Calculated properties

compound  space group  theory  mean energy of a set of vacancies [eV]
MnP-type PdSi  No. 62  r2SCAN  0.86
MnPd4  No. 87  r2SCAN  1.39